{"compound": "Ag2As2O7", "space_group": "C2/m, monoclinic", "method": "r2SCAN shifted to the HSE06 gap", "calculated onset above band gap [eV]": 0.13, "onset of direct absorption at 10 per μm [eV]": 2.24, "direct absorption at 589 nm [per μm]": 0.00, "efficiency of an ideal solar cell 0.5 μm thick by direct absorption [%]": 17.7}
{"compound": "TlPO4", "space_group": "Cmcm", "method": "r2SCAN shifted to the HSE06 gap", "calculated onset above band gap [eV]": 1.72, "onset of direct absorption at 10 per μm [eV]": 4.76, "direct absorption at 589 nm [per μm]": 0.00, "efficiency of an ideal solar cell 0.5 μm thick by direct absorption [%]": 0.3}